## ZnO [No. 156], neutral O self-interstitial, 30-atom cell, O-rich
MACE-MPA-0 (machine-learned potential) results
E_form: 1.6 eV

## NiNb₄P [No. 124]
DFT (PBEsol) results
V/N: 15 A^3/atom

## Sn₄Ag [No. 125], (101)-oriented surface, 4.4 Å film
HSE06 hybrid DFT results
remark: doubtful
electronic DOS in a window of about ±0.2 eV centered on the Fermi energy: 0.299 states/eV per atom

## SnInZn [No. 216], (110)-oriented surface, 4.6 Å film
HISS results
remark: doubtful
electronic DOS in a window of about ±0.2 eV centered on the Fermi energy: 0.459 states/eV per atom

## Ti₄N₃ [No. 139]
HISS results
electronic DOS in a window of about ±0.2 eV centered on the Fermi energy: 0.366 states/eV per atom

## Sc3Sb2Te [C2/c]
DFT (PBEsol) results
calculated band gap: 0.0 eV

## La4In2O [I4/mmm], (100) surface, 9.8 Å film
r2SCAN+D3(BJ) results
workfunction: 2.6 eV

## CuCa₂Ge₂ [No. 12], (010)-oriented surface, 8.6 Å film
DFT (PBEsol) results
electronic DOS in a window of about ±0.2 eV centered on the Fermi energy: 0.459 states/eV per atom

## Mn₆YGe₆ [No. 191], (101̄1)-oriented surface, 3.9 Å film
DFT (PBEsol) results
surface energy γ: 1.8 J m⁻²

## Ta2WMoO11 [R3m], sheet, 2 layers
r2SCAN+rVV10 results
⟨d_NN⟩: 1.806 Å
geometric thickness (center to center of the outermost atoms): 17.44 Å
average spacing between adjacent layers: 8.306 Å

## La5AuSn2 [Pbam], Sb substituting for Sn, 1 in 8
PET-OMat-S (machine-learned potential) results
energy of substitution: -0.8 eV

## VTiGe [No. 62]
PET-MAD-S 1.6 (machine-learned potential) results
arithmetic mean of the Voigt and Reuss shear moduli: 80.10 GPa
Young's modulus E in the Hill approximation: 202.3 GPa
isotropic Poisson ratio (VRH): 0.263
longitudinal sound velocity v_l (polycrystalline): 6.286 km/s
polycrystalline transverse sound velocity: 3.567 km/s
θ_D from elastic constants: 478.0 K

## VMo₃Se₈ [No. 25]
rVV10 results
electronic DOS in a window of about ±0.4 eV centered on the Fermi energy: 0.385 states/eV per atom

## SnVHf₂Se₈ [No. 10], 2D slab, 1 layer
GAM results
remark: not the ground state; doubtful: it includes the strain energy of another functional's geometry
enthalpy of formation: -0.5 eV/atom

## NbHf₂TiC₄ [No. 10]
SCAN+rVV10 results
electronic DOS in a window of about ±0.4 eV centered on the Fermi energy: 0.227 states/eV per atom

## tetragonal scheelite VBiO₄
r2SCAN meta-GGA results
arithmetic mean of the Voigt and Reuss shear moduli: 47.22 GPa
Young's modulus E in the Hill approximation: 127.4 GPa
elastic stiffness coefficient c11: 208.4 GPa
elastic stiffness coefficient c12: 133.2 GPa
elastic stiffness coefficient c13: 101.6 GPa
elastic stiffness coefficient c33: 185.8 GPa

## In₃AgAu₆ [No. 11], neutral Au antisite on the In site (next to 1 Ag and 8 Au), 40-atom cell
DFT (PBEsol) results
electronic DOS in a window of about ±0.4 eV centered on the Fermi energy: 0.318 states/eV per atom

## Ta₂BaKO₆ [No. 225], neutral K self-interstitial, 30-atom cell, from the pure elements
HSE06 hybrid DFT results
remark: doubtful: it includes the strain energy of another functional's geometry
E_form: 6.5 eV

## Ti₅HfN₆ [No. 123], S dopant on a N site (site 3 of 4), 1 in 24
DFT (PBEsol) results
energy of substitution: 2.5 eV

## Al₇Zn₂ [No. 162]
r2SCAN meta-GGA results
lattice parameter a: 4.852 Å
cell length c: 6.934 Å
theoretical density: 3.754 g/cm3
⟨d_NN⟩: 2.798 Å
minimum distance between any two atoms: 2.796 Å

## Mo₈W₂Ta [No. 12], (110)-oriented surface, 8.3 Å film
DFT-LDA results
calculated band gap: 0.0 eV

## SrNbNO2 [Ima2], Ge substituting for N, 1 in 6
r2SCAN meta-GGA results
energy of substitution: 5.6 eV

## HfTaB4 [P6/mmm]
r2SCAN meta-GGA results
electronic DOS in a window of about ±0.4 eV centered on the Fermi energy: 0.222 states/eV per atom

## Zn₂CuP₂O₈ [No. 2], neutral Zn vacancy, 26-atom cell, from the pure elements
DFT (PBEsol) results
E_form: 4.8 eV